First-principles data

[HSE12s] Sr7Ag3 in P63mc, hexagonal, substitutional Li on the Ag site (Li_Ag), Li doping level: 8.33%: density of states within about 0.4 eV of the Fermi energy = 0.781 states/eV per atom
[GGA-PBEsol] Mg2ZrNi9 in R-3m, rhombohedral: density of states within about 0.4 eV of the Fermi energy = 1.020 states/eV per atom
[r2SCAN+SOC] Mg2Y in I41/amd, tetragonal, substitutional Ta on the Y site (Ta_Y), 1 out of 8: density of states within about 0.4 eV of the Fermi energy = 0.847 states/eV per atom
[DFT-LDA] TiAgAl2 in P4/mmm, tetragonal, neutral Ti-on-Ag antisite (Ti_Ag), 32-site supercell: density of states within about 0.4 eV of the Fermi energy = 0.625 states/eV per atom
[GGA-PBEsol] VMnAl2 in P4/mmm, tetragonal, substitutional Co on the Mn site (Co_Mn), 1 out of 8: density of states within about 0.4 eV of the Fermi energy = 0.737 states/eV per atom, spin polarisation of the electronic states near the Fermi level = -16.21 %, cell spin magnetic moment = 14.27 Bohr magnetons, highest spin magnetic moment among all atomic sites = 2.319 Bohr magnetons
[HSE06 hybrid DFT] TaMo in I4/mmm: density of states within about 0.4 eV of the Fermi energy = 0.536 states/eV per atom
[r2SCAN meta-GGA] Y3NiAl3 in P-1, triclinic, neutral vacancy on the Al sublattice (V_Al) (next to 2 Al and 3 Ni), 28-site supercell: density of states within about 0.4 eV of the Fermi energy = 0.771 states/eV per atom
[r2SCAN meta-GGA] Pt2NiCu5 in Pmmm, orthorhombic: density of states within about 0.4 eV of the Fermi energy = 0.821 states/eV per atom